At the r²SCAN+rVV10 level, rock-salt MgO with 4 Be for Mg in 16 formula units (one quasi-random cell, (001) film at +1% biaxial strain, space group P1) (remark: not checked against measurements) shows an average Be bond length of 1.595 Å, a minimum first-shell bond length R_min of Be of 1.549 Å, an effective coordination number (ECN) of beryllium of 3, a largest beryllium shift from the ideal position of 0.97 Å, an average Mg bond length of 2.086 Å and a minimum first-shell bond length R_min of Mg of 1.971 Å.

At the r²SCAN+rVV10 level, rock-salt MgO with 4 Be for Mg in 16 formula units (one quasi-random cell, (001) film clamped to the lattice of VN, space group P1) (remark: not checked against measurements) shows an average Be bond length of 1.591 Å, a minimum first-shell bond length R_min of Be of 1.541 Å, an effective coordination number (ECN) of beryllium of 2.9, a largest beryllium shift from the ideal position of 0.92 Å, an average Mg bond length of 2.065 Å and a minimum first-shell bond length R_min of Mg of 1.952 Å.